HSE gives CaCrH₆ [R3̄, #148] a density of states within about 0.2 eV of the Fermi level of 0.099 states/eV per atom, a spin polarisation near the Fermi level of -5.93 % and a largest spin moment on one atom of 2.341 μB.
N12-SX predicts that Y₂AsSb [P3m1, #156] has a density of states within about 0.2 eV of the Fermi level of 0.118 states/eV per atom.
optB88-vdW gives CoPt₃ [P4/nmm, #129] a density of states within about 0.2 eV of the Fermi level of 1.431 states/eV per atom, a spin polarisation near the Fermi level of -13.80 % and a largest spin moment on one atom of 1.768 μB. Experiment gives CoPt3 (Cu3Au type, Pm-3m) an ordered moment of 1.64 μB (for Co, atomically ordered).
r²SCAN gives RhCo₃P [Pm3̄m, #221] a density of states within about 0.2 eV of the Fermi level of 1.409 states/eV per atom, a spin polarisation near the Fermi level of -81.01 %, an elastic constant C11 of 287.5 GPa, an elastic constant C12 of 66.38 GPa, an elastic constant C44 of -44.61 GPa and a largest spin moment on one atom of 1.647 μB.
GGA-PBEsol gives Ti₅Ni₃ [P4/mmm, #123] a density of states within about 0.2 eV of the Fermi level of 1.104 states/eV per atom.
WC predicts that germanium phosphide [R3̄m, #166] has a density of states within about 0.2 eV of the Fermi level of 0.062 states/eV per atom.
DFT-LDA predicts that W2Ru7Co [P3m1] has a density of states within about 0.2 eV of the Fermi level of 0.905 states/eV per atom, a spin polarisation near the Fermi level of -1.25 % and a largest spin moment on one atom of 0.238 μB.
GGA-PBEsol gives C40 TiSi2 [P6222] (+0.5% uniaxial strain along [1-100]) a density of states within about 0.2 eV of the Fermi level of 0.399 states/eV per atom, an energy relative to the unstrained cell of 0.368 meV/atom and a uniaxial stress, positive in tension of 1.608 GPa.
GGA-PBEsol gives PdRu5Ge3 [Amm2] (on the lattice of PdPt5Ge3) a density of states within about 0.2 eV of the Fermi level of 1.214 states/eV per atom, a spin polarisation near the Fermi level of -14.60 % and a largest spin moment on one atom of 0.321 μB.
HSEsol predicts that Ni₅In₃ [Cmmm, #65] (+1.6% biaxial strain in the (010) plane) (remark: doubtful: the k-mesh, or the interpolation on it, may be too coarse) has a density of states within about 0.2 eV of the Fermi level of 0.395 states/eV per atom.
GGA-PBEsol predicts that Hf4FeCu3 [Pmmm] (+2.4% biaxial strain in the (001) plane) has a density of states within about 0.2 eV of the Fermi level of 1.017 states/eV per atom, a spin polarisation near the Fermi level of 1.09 %, a largest spin moment on one atom of 0.434 μB and a mean in-plane stress, positive in tension of 4.850 GPa.
r2SCAN+D3(BJ) predicts that VWNbS6 [Cm] has a density of states within about 0.2 eV of the Fermi level of 0.394 states/eV per atom.
HSE gives MnFePtNi₅ [Amm2, #38] (on the lattice of MnFeCoNi5) a density of states within about 0.2 eV of the Fermi level of 0.151 states/eV per atom, a spin polarisation near the Fermi level of 26.58 % and a largest spin moment on one atom of 3.947 μB.
GGA-PBEsol predicts that V2AlC MAX phase [P63/mmc] (-0.8% biaxial strain in the (11-20) plane) has a density of states within about 0.2 eV of the Fermi level of 0.545 states/eV per atom, an energy relative to the unstrained cell of 1.981 meV/atom and a mean in-plane stress, positive in tension of -3.299 GPa.
GGA-PBEsol predicts that MoCo₃Si₄ [R3, #146] (-0.5% biaxial strain in the (0001) plane) has a density of states within about 0.2 eV of the Fermi level of 0.743 states/eV per atom, an energy relative to the unstrained cell of 0.626 meV/atom and a mean in-plane stress, positive in tension of -1.683 GPa.
HSEsol gives Ba₂PtCuSb₂ [P6̄m2, #187] a density of states within about 0.2 eV of the Fermi level of 0.311 states/eV per atom.
WC gives Yb3InC [Pm-3m] (-0.5% uniaxial strain along [111]) (remark: doubtful: differences from other cells or methods may come from unequal k-meshes, smearings or other settings) a density of states within about 0.2 eV of the Fermi level of 2.803 states/eV per atom.
WC predicts that monoclinic barium bismuthate [C2/m, #12] (-3% uniaxial strain along [001]) has a density of states within about 0.2 eV of the Fermi level of 0.099 states/eV per atom, an energy relative to the unstrained cell of 7.189 meV/atom and a uniaxial stress, positive in tension of -4.392 GPa.
WC predicts that Ta5Mn4Ni [P4/mmm] has a density of states within about 0.2 eV of the Fermi level of 0.622 states/eV per atom.
GGA-PBEsol gives YbPt₅ [Cm, #8] (-1% biaxial strain in the (001) plane) (remark: doubtful: the average over energy may be far from the value at the Fermi level itself, and can even change the other way) a density of states within about 0.2 eV of the Fermi level of 3.022 states/eV per atom.
r²SCAN predicts that SrMg₂InGe [I4mm, #107] (at 3 GPa) has a density of states within about 0.2 eV of the Fermi level of 0.227 states/eV per atom.
DFT-LDA predicts that Y₃In₄Al₂ [C2/m, #12] has a density of states within about 0.2 eV of the Fermi level of 0.355 states/eV per atom.
HSE gives Pu₄SeS₃ [Pm3̄m, #221] a density of states within about 0.2 eV of the Fermi level of 0.833 states/eV per atom, a spin polarisation near the Fermi level of 77.65 % and a largest spin moment on one atom of 5.075 μB.
mBEEF predicts that Sr₂AuAl [Amm2, #38] has a density of states within about 0.2 eV of the Fermi level of 0.704 states/eV per atom and a mean Fermi velocity of 4.164 10⁵ m/s.
HSE gives Y₂PtPd₃ [R3̄m, #166] a density of states within about 0.2 eV of the Fermi level of 0.369 states/eV per atom.
GGA-PBEsol predicts that an isolated sheet of MgSi₁₂ (remark: doubtful) has a density of states within about 0.2 eV of the Fermi level of 0.366 states/eV per atom.
WC gives HgZr₂Mo [P4/mmm, #123] (on the lattice of MgZr2Mo) a density of states within about 0.2 eV of the Fermi level of 0.840 states/eV per atom and a mean Fermi velocity of 3.628 10⁵ m/s.
DFT-LDA predicts that SnSi₄C [Imm2, #44] has a density of states within about 0.2 eV of the Fermi level of 0.171 states/eV per atom.
GGA-PBEsol predicts that Sc₂Fe₂Al [Immm, #71] has a density of states within about 0.2 eV of the Fermi level of 0.905 states/eV per atom, a spin polarisation near the Fermi level of -22.48 %, a shear modulus (Hill average) of 44.98 GPa, a Young's modulus (Hill average) of 119.6 GPa, a largest spin moment on one atom of 0.593 μB and a Poisson's ratio (Hill average) of 0.329.
GGA-PBEsol predicts that MgNi₂Al [Fm3̄m, #225] has a density of states within about 0.2 eV of the Fermi level of 0.560 states/eV per atom, a mean Fermi velocity of 5.814 10⁵ m/s, a shear modulus (Hill average) of 56.71 GPa, a Young's modulus (Hill average) of 149.2 GPa, an energy relative to the P4/mmm structure of 23.17 meV/atom and a Poisson's ratio (Hill average) of 0.315.
r2SCAN+SOC predicts that Zr₃TiC₂Sn₂ [P3m1, #156] (+3.6% uniaxial strain along [11-20]) has a density of states within about 0.2 eV of the Fermi level of 0.409 states/eV per atom.
revTPSS predicts that Zr₂Pb [I4/mcm, #140] has a density of states within about 0.2 eV of the Fermi level of 0.531 states/eV per atom.